First-principles data

compound; space group; system; theory; remark; ¹¹⁵In isotropic hyperfine constant [MHz]; ¹¹⁵In anisotropic HF coupling A_aniso (A∥ = A_iso + 2A_aniso) [MHz]
InGaZnO4; P2/m; vacancy of In next to interstitial H, Ga and Zn ordered in rows, charge -1, spin 1/2, on the In site with 6 O at a mean 2.19 Å, about Cs symmetry, nucleus: In with 6 O at 2.10 to 2.27 Å, 2.23 Å from the atom with the most spin, mean of 2 alike; HSE06; the isotropic part lacks core polarization; -77.4; -2.14
c-In2O3; -; O_i-O_i complex, charge +1, spin 1/2, about C1 symmetry, nucleus: In with 6 O at 2.11 to 2.24 Å, 4.63 Å from the atom with the most spin; HSE06; the isotropic part lacks core polarization; -6.22; 0.26